At the DFT-PBEsol level, TiMoSi4 in Cccm shows a magnetic moment of 0.00 μB/atom.

According to r²SCAN+rVV10, Sr₄PdH₃O₃ in #107 has a magnetic moment of 0.00 μB/atom.

According to vdW-DF3-opt2, GeTe3 in R-3m has a magnetic moment of 0.00 μB/atom.

At the r²SCAN+rVV10 level, Ba3Sn2O5S2 in I213 shows a magnetic moment of 0.00 μB/atom.

At the HSE06+D3 level, W₁₅Te₆Se₁₀S₁₄ in #8 shows a magnetic moment of 0.00 μB/atom.

At the DFT-PBEsol level, SrCuZnAl₃ in #187 shows a magnetic moment of 0.00 μB/atom.

At the DFT-r2SCAN level, Lu₂O₂Te in #164 shows a magnetic moment of 0.00 μB/atom.

According to r²SCANh, La₂MoO₆ in #142 has a magnetic moment of 0.00 μB/atom.

At the DFT-r2SCAN level, Sc₂Si₄O₁₁ in #2 shows a magnetic moment of 0.00 μB/atom.

According to DFT-r2SCAN, CeV₄O₁₂ in #125 has a magnetic moment of 0.00 μB/atom.

According to DFT-HSE06, CsTlCu₂Ge₂Se₆ in #103 has a magnetic moment of 0.00 μB/atom.

According to DFT-r2SCAN, CaWN₂ in #194 has a magnetic moment of 0.00 μB/atom.

According to r²SCAN+U, LaCrTeO6 in P-31c has a magnetic moment of 0.00 μB/atom.

According to DFT-HSE06, Zn2(NH2)Br3 in C2 has a magnetic moment of 0.00 μB/atom.

According to r²SCAN+rVV10, chalcopyrite LiInTe₂ in #122 has a magnetic moment of 0.00 μB/atom.

At the DFT-r2SCAN level, Ta₂WRe in #129 shows a magnetic moment of 0.00 μB/atom.

According to HSEsol, ZrI₂ in #194 has a magnetic moment of 0.00 μB/atom.

According to r²SCAN+rVV10, NO₂F in #41 has a magnetic moment of 0.00 μB/atom.

According to DFT-r2SCAN, α-Bi₂Ti₄O₁₁ has a magnetic moment of 0.00 μB/atom.

At the r²SCAN+U+rVV10 level, CuTiF₆ in #14 shows a magnetic moment of 0.00 μB/atom.

At the DFT-r2SCAN level, Tm₄B₆O₁₅ in #15 (remark: 4f moments left out) shows a magnetic moment of 0.00 μB/atom.

According to DFT-r2SCAN, NaSc₂AsS₂ in #166 has a magnetic moment of 0.00 μB/atom.

According to r²SCANh, Fe₄O₅ in #63 (remark: the magnetic order is undecided) has a magnetic moment of 0.50 μB/atom.

According to r²SCAN+rVV10, CaLaY₂Te₄ in #123 has a magnetic moment of 0.00 μB/atom.

According to r²SCAN+U, Tm₃Ni₂TaO₉ in #14 (remark: 4f moments left out) has a magnetic moment of 0.00 μB/atom.

At the r²SCAN+rVV10 level, ZnIn₂GeN₄ in #7 shows a magnetic moment of 0.00 μB/atom.

At the DFT-r2SCAN level, W₄B₃ in #12 shows a magnetic moment of 0.00 μB/atom.

According to DFT-r2SCAN, NaNb₂CO₂ in #194 has a magnetic moment of 0.00 μB/atom.

At the DFT-r2SCAN level, Mg₂HgCdZn₂As₄ in #110 shows a magnetic moment of 0.00 μB/atom.

According to r²SCAN+rVV10, OsW₂Te₄ in #12 (remark: the magnetic order is undecided) has a magnetic moment of 0.00 μB/atom.

At the HSE06+D3 level, ZnAs₂Cl₂ in #166 shows a magnetic moment of 0.00 μB/atom.

According to DFT-r2SCAN, Ca₃Al₂Si₃S₁₂ in #230 has a magnetic moment of 0.00 μB/atom.